DFT results

Calculations on Ga3PAs2 (Pm) with r²SCAN yield a mean Ga–neighbor distance (4 nearest neighbors) of 2.422 Å.

With HSE06+D3, we obtain for InGa₃Al₂Te₆ (No. 8) a mean Ga–neighbor distance (4 nearest neighbors) of 2.647 Å and a mean In–neighbor distance (4 nearest neighbors) of 2.786 Å.

Calculations on SrCaCo₄Ga₃B (No. 5) with r²SCAN yield a mean Ga–neighbor distance (4 nearest neighbors) of 2.333 Å and a mean B–neighbor distance (4 nearest neighbors) of 1.947 Å.

Calculations on ordered In₀.₂₅Al₀.₁₂₅Ga₀.₆₂₅Te₀.₅S₀.₅ (No. 8) with HSE06+D3 yield a mean Ga–neighbor distance (4 nearest neighbors) of 2.501 Å and a mean Al–neighbor distance (4 nearest neighbors) of 2.447 Å.

Calculations on ordered Al₁.₅Ga₀.₅Se₃ (No. 8) with HSE06 yield a mean Ga–neighbor distance (4 nearest neighbors) of 2.434 Å and a mean Al–neighbor distance (4 nearest neighbors) of 2.409 Å.

With r²SCAN, we obtain for ordered In₀.₂Al₀.₄Ga₀.₄Sb (No. 44) a mean Ga–neighbor distance (4 nearest neighbors) of 2.667 Å.